The reaction [CH2O3S]H* + RuO4 → [CH2O3S]ORuO2(OH)* at a full inhibitor layer of methanesulfonic acid (bound by MeSO3H + NH2* → CH3SO3* + NH3; 3.4 per nm²) on amorphous Si3N4 with 4.3 NH2 and 4.3 NH per nm² (1.16 nm² cell, gas at 10 Pa) was studied in transition-state theory on rev-vdW-DF2//r2SCAN+rVV10 (remark: not checked against measurements; an unconfirmed saddle; its edge-sharing tetrahedra may be unusually reactive; one patch of a glass that a learned potential made; the slab has a lower form; with estimated vibrations), where its Arrhenius activation energy of the reaction from the adsorbed state (250 °C) equals 1.56 eV, its log10 of the rate constant of the reaction from the adsorbed state in s⁻¹ (250 °C) equals -3.7, its log10 of the reverse rate constant in s⁻¹ (250 °C) equals -4.0 and its log10 of the reaction probability per collision (250 °C) equals -16.0. Within r2SCAN+rVV10, one Cr atom on free-standing monolayer 1H-MoS2 with three empty S columns about one ring (at the transition state for passing through) is found to have a distance from the sheet's mid-plane of 0.00 Å, a Bader charge of Cr of 0.49 e, a Hirshfeld moment of Cr of 2.43 μB, a net spin moment of 4 μB, a shortest Cr-Mo distance of 2.22 Å and a shortest Cr-S distance of 2.46 Å. tetragonal (P42/nmc) HfO2 with Ba on 3.12% of the cation sites and compensating vacancies on 1.56% of the O sites (clamped to the polar phase's (001) plane at -2% biaxial strain, in its own lowest orientation, one quasi-random Hf31BaO63 cell) was studied in r2SCAN+rVV10 (remark: the tetragonal cell is distorted, and is tetragonal only on average), where its volume per cation site equals 32.71 Å³ and its mean in-plane stress (positive if tensile) equals -7.1 GPa. Within CCSD(T)//ωB97X-D3(BJ), gaseous ScCl3(CO) (name: carbonyltrichloroscandium) (remark: not checked against measurements) is found to have a vertical ionization energy of 11.45 eV, an adiabatic ionization energy of 10.73 eV, a vertical electron affinity of 0.87 eV, an adiabatic electron affinity of 1.77 eV and an anion vertical detachment energy of 2.41 eV. Within PBE0-D3(BJ) on r2SCAN+rVV10 geometries, the reaction Si-O + H2 → Si-H + H-O of one molecule with one Si-O bond in OSG network (SiCOH) of composition Si27C18O45H54 with 1.5 silicon atoms per CH3 group (site selected as typical, Si–O distance 1.61 Å, first shell of 4 O for the attacked Si and 2 Si for the leaving O, Si–O–Si = 145°) (remark: barely checked against measurements; the glass is a bond-switching model; probably about 0.2 eV too low, to judge by coupled cluster on molecules) is found to have a transition-state energy (relative to the free gas and the empty glass) of 2.64 eV and an activation barrier (from the molecule's lowest state beside the bond) of 2.75 eV. Within HSE06 on r2SCAN geometries, an O atom (bonded to 1 Ga and 3 Zn; to 1 Ga and 2 Zn without the defect; 3.77 Å from the defect) at interstitial H (charge +1; as a hydroxyl; nearest metals Ga at 2.4 Å, Zn at 2.5 Å, In at 2.9 Å, Zn at 2.9 Å and Zn at 3.0 Å) in amorphous InGaZnO4 with a low mass density of 5.24 g cm⁻³ (remark: such values missed their lab check; a learned potential made the glass; includes a lasting rearrangement of the glass) is found to have a quadrupole coupling C_Q of ¹⁷O of -4.59 MHz. Within optB88-vdW//rev-vdW-DF2, iPr-dad adsorbed on Ni-terminated δ-Ni2Si(100) (axes b < a < c) (iPr-dad: 1,4-diisopropyl-1,4-diazabutadiene) (remark: the same calculation in rev-vdW-DF2 missed its lab check on binding energies) is found to have a harmonic free energy of adsorption at 10 Pa (200 °C) of -1.06 eV, a harmonic free energy of adsorption at 10 Pa (300 °C) of -0.74 eV and a harmonic free energy of adsorption at 10 Pa (400 °C) of -0.42 eV. The reaction Si-N + H2 → Si-H + H-N of one molecule with one Si-N bond in amorphous SiOCN (hydrogen content 11 at.%, cell composition Si40O40N18C10H14) (at a representative 1.73 Å Si–N bond, attacked Si coordinated by 2 O, 1 N and 1 C, leaving N by 3 Si at 116° and 118° to the bond) was studied in r2SCAN+rVV10 (remark: this method missed its lab check on reaction energies; the glass is a bond-switching model; the attacked bond doesn't fully break), where its free energy of reaction (each gas at 1 bar, 25 °C) equals 2.32 eV, its free energy of reaction (each gas at 1 bar, 400 °C) equals 2.83 eV and its free energy of reaction (each gas at 1 bar, 900 °C) equals 3.52 eV. Within r2SCAN+rVV10, wurtzite GaN with Ca on 25% of the cation sites and Ta on 12.5% of the cation sites (stress-free, one quasi-random Ga30Ca12Ta6N48 cell, single domain) (remark: not checked against measurements) is found to have an elastic constant C11 of 206 GPa, an elastic constant C12 of 98 GPa, an elastic constant C13 of 85 GPa, an elastic constant C33 of 154 GPa and an elastic constant C44 of 43 GPa. Within LAK on r2SCAN geometries, an O atom (bonded to 3 In; 3.74 Å from the defect) at interstitial H (charge -1; as a hydroxyl; nearest metals Ga at 2.3 Å, In at 2.6 Å, Ga at 2.7 Å, In at 3.0 Å and Ga at 3.5 Å) in amorphous In-Ga oxide (In:Ga = 2:1) (remark: such values missed their lab check; a learned potential made the glass; it may ionize in a larger cell; metals trap two of the electrons, and in HSE06 such forms are almost never as stable as charge +1; includes a lasting rearrangement of the glass; the sign means little, as η is near 1) is found to have a quadrupole coupling C_Q of ¹⁷O of -4.71 MHz. Within CCSD(T)//PBE0-D3(BJ), the gas-phase reaction Rh(allyl)(chd) + NH3 → Rh(NH2)(chd) + propene (chd: 1,3-cyclohexadiene) (remark: not checked against measurements) is found to have a reaction enthalpy at 298 K of 76.0 kJ/mol. The ligand transfer O* + SOCl2 → O-SOCl* + Cl*, which hands Cl to a top Hf atom (originally bonded to 6 O) on uncovered monoclinic HfO2 (-111) (1.31 nm² supercell) was studied in transition-state theory on r2SCAN+rVV10 (remark: not checked against measurements; a higher saddle may lie on the way; the ligand ends on another atom; the saddle covers only a later part of the step), where its log10 of the rate constant of crossing the barrier in s⁻¹ (from the adsorbed state, 150 °C) equals 11.7, its log10 of the rate constant of crossing the barrier in s⁻¹ (from the adsorbed state, 250 °C) equals 11.9 and its log10 of the rate constant of crossing the barrier in s⁻¹ (from the adsorbed state, 350 °C) equals 12.0. Within rev-vdW-DF2, the band of the O-H stretch of weakly hydrogen-bonded OH bonded to Si (the higher in wavenumber of 2 such; one mode per cell) at the reacting site before the step Hf-O-H* + ZrCl4 → Hf-O-ZrCl3* + HCl (earlier: HfCl4 binds at O-H and loses Cl as HCl, then H2O replaces the grafted group's Cl with OH, releasing HCl (three times)) on OH-terminated α-cristobalite SiO2(101) with 4.9 single Si-OH groups per nm² (1.6 nm² surface cell) (remark: not checked against measurements) is found to have an infrared intensity (per cell, field normal to the surface) of 14 km/mol. Al(CH3)I* dissociation into AlI* and CH3* on the Al/Sc-terminated Al3Sc(111) surface was studied in r2SCAN+rVV10//rev-vdW-DF2 (remark: this method puts whole depositions too far uphill), where its reaction energy (each species adsorbed separately) equals 0.28 eV. substitutional F at a lattice site 2.3 Å below the stepped Mo(321) surface (F does not stay on-site when relaxed) was studied in RPBE on rescaled rev-vdW-DF2 geometries (remark: the same calculation in rev-vdW-DF2 missed its lab check on pure metals), where its substitution energy (F taken from gaseous HF minus ½ H2, Mo returned to solid Mo) equals 3.87 eV and its segregation energy (from the like site 4.0 Å deep, negative if this site is favored) equals -0.18 eV. Within r2SCAN+rVV10, one Cd atom on free-standing monolayer h-BN with a divacancy (where it lands, in a periodic sheet of 70 atoms) is found to have a highest filled level relative to the vacuum (on the atom's side) of -5.75 eV and a lowest empty level relative to the vacuum (on the atom's side) of -2.35 eV. Within ωB97M-V/C-PCM//B3LYP-D4, the aqueous cleavage of the Al-O bond of Al(OH)2(H2O)-OSi(OH)3 (a cluster model of a silicate of Al) by H2O2 (keeping its O-O bond) (3 further explicit waters, etchant at 1 mol/L, a path on which the metal first binds the new group) (remark: this method missed its lab check; the change with temperature is unreliable; the metal has fewer neighbors than in many solids, so may react far more easily than its film; the metal may hold too few waters; ωB97M-V's barriers on metals are below measured ones; forms with a further bridge, which can be much lower, were left out) is found to have a log10 of the Eyring rate per bond in s⁻¹ (80 °C, 1 mol/L of etchant) of 4.0. Within r2SCAN-D4//ωB97X-D3(BJ), the electron-attachment-induced cleavage of vapor-phase InClBr into neutral InBr and the atomic chlorine anion (remark: not checked against measurements) is found to have a thermochemical threshold energy at 0 K of -1.47 eV. W(NtBu)2(NMe2)2 adsorbed on bare Ir(111) (undissociated, 0.63 molecules/nm²) was studied in rev-vdW-DF2, where its shortest bond from adsorbate W to surface Ir equals 2.63 Å. Within HSE06+rVV10 on r2SCAN+rVV10 geometries, Al/1H-WSe2 free-standing monolayer with a four-Se vacancy cluster made of two adjacent empty columns (one Al atom) (as adsorbed, periodic sheet model with 77 atoms) is found to have a highest filled level relative to the vacuum (on the atom's side) of -5.35 eV and a lowest empty level relative to the vacuum (on the atom's side) of -4.48 eV. Within RPBE//rev-vdW-DF2, the reaction Rh(cod)* → Rh(cyclo[CCH2CH2CHCHCH2CH2CH])* + H* on Rh(211) (cod: 1,5-cyclooctadiene) is found to have an activation barrier from the adsorbed reactant of 0.30 eV. Within r2SCAN-D4//ωB97X-D3(BJ), gaseous Al(SiCl3)Cl2 (name: dichloro(trichlorosilyl)aluminium) (remark: not checked against measurements) is found to have a vertical ionization energy of 9.98 eV, an adiabatic ionization energy (the cation is rearranged) of 9.01 eV, a vertical electron affinity of 0.98 eV, an adiabatic electron affinity of 1.97 eV and an anion vertical detachment energy of 2.97 eV. One Ar atom in fluorinated silicate glass (SiOF) containing 7 at.% F (Si36F8O68 cell) (TS geometry at one supercell's bottleneck, ringed by 7 Si and 7 O atoms and centred 2.01 Å from the nearest atom of the empty host, with a closest Ar–O contact of 2.72 Å) was studied in r2SCAN+rVV10 (remark: the glass is a bond-switching model), where its harmonic wavenumber of the guest with the glass held still (highest mode) equals 220 cm-1 and its harmonic wavenumber of the guest with the glass held still (2nd highest mode) equals 160 cm-1. Ru(CH2CHCHCH) adsorbed on Ru(10-11) was studied in r2SCAN+rVV10//rev-vdW-DF2 (remark: the same calculation in rev-vdW-DF2 missed its lab check), where its formation energy (against Ru(s), CH4(g) and H2(g)) equals 3.52 eV.